a-SiO2 with a surface OH coverage of 4.1 per nm², reaction O-[C4H12NSi]* + HfI4 → O-HfI3* + [C4H12NSi]I at a full inhibitor layer of bis(dimethylamino)dimethylsilane (bound by SiMe2(NMe2)2 + H* → SiC4H12N* + C2H7N; 2.1 per nm²), less one molecule per cell,, cell footprint 1.45 nm², gas pressure set to 10 Pa
functional: transition-state theory on rev-vdW-DF2//r²SCAN+rVV10
remark: not checked against measurements; one patch of a glass that a learned potential made; the reference layer relaxed to a lower form; the slab has a lower form; with estimated vibrations
base-10 logarithm of the unimolecular rate constant from the adsorbed state in s⁻¹ at 250 °C: -2.5